Simulation summary

At the HSEsol level, tetragonal Cd16PbGe15As32 [P-4, No. 81] shows a formation energy of -0.12 eV/atom.